Simulation summary

| Formula | System | Functional | Remark | Effective coordination number (ECoN) of cation layer 1, counted from the surface (average of the two surfaces) | Effective coordination number (ECoN) of cation layer 2, counted from the surface (average of the two surfaces) | Effective coordination number (ECoN) of cation layer 3, counted from the surface (average of the two surfaces) | Effective coordination number (ECoN) of cation layer 4, counted from the surface (average of the two surfaces) |
|---|---|---|---|---|---|---|---|
| freestanding HfO2 membrane with (112) faces and 8 cation layers, derived from the tetragonal P42/nmc polymorph | indexed on a 3.6 × 3.6 × 5.2 Å cell, in-plane lattice relaxed, with areas as cut, bare | r2SCAN+rVV10 | not checked against measurements; the film left that phase as it relaxed, and what it became depends on the search | 5.8 | 6.7 | 6.7 | 6.7 |